## TiSiC₂ (P3m1)
r²SCAN results
mean atomic volume: 11.7 Å3/atom